Simulation summary

- gaseous WOCl4(NHMe2)⁻, doublet, anion of: tetrachloro(dimethylamine)oxotungsten: ωB97X-D3(BJ) Hirshfeld spin population on the O atom -0.04, min. Hirshfeld spin on one Cl atom 0.05, highest Hirshfeld atomic spin density on any Cl atom 0.06, Hirshfeld spin population on the dimethylamine ligand 0.01
- gaseous WOF4(AsH3)⁺, doublet, cation of: (arsine)tetrafluorooxotungsten: ωB97X-D3(BJ) Hirshfeld spin population on the O atom 0.00, min. Hirshfeld spin on one F atom 0.00, highest Hirshfeld atomic spin density on any F atom 0.04, Hirshfeld spin population on the arsine ligand 0.92